Calculated properties

According to HSE06, a C(N) center in LaN2 (I4/mmm) (with 4.17% carbon) (remark: doubtful: the cells may differ in a second way, such as a distortion that only some of them made, so their differences needn't come from the stated change) has a density of states within about 0.4 eV of the Fermi level of 0.335 states/eV per atom.
At the LDA level, the HfFeB4 (010) surface (Cmmm) (d_slab = 9.0 Å) (remark: doubtful: it includes the strain energy of another functional's geometry) shows a surface energy of 3.41 J/m².
According to HSE06, a Ga(In) center (site 3 of 3) in InAlSb2 (Pm) (1 out of 12) has a substitution energy of -0.02 eV.
According to r2SCAN+rVV10, Be2Zn3SSe4 (I-4m2) has a hole mass (harmonic mean over directions) of 0.386 m_e.
According to HSE06, AgAlTe2 (Pmn21) has a calculated band gap of 0.65 eV. Experimentally, AgAlTe2 (chalcopyrite, I-42d) has a band gap of 2.27 eV (300 K).
According to HSE06, the YPdAs (11-20) surface (P6_3mc) (d_slab = 4.3 Å) (remark: doubtful: this k-mesh is coarse for a metal) has an electron affinity of 3.37 eV.
According to LDA, InSeO3F (P21/m) (remark: doubtful: it includes the strain energy of another functional's geometry) has a formation energy of -1.50 eV per atom.
At the r2SCAN+D3(BJ) level, an atomically thin sheet of HfZr2S3Se3 (remark: doubtful) shows an ionization potential of 6.22 eV.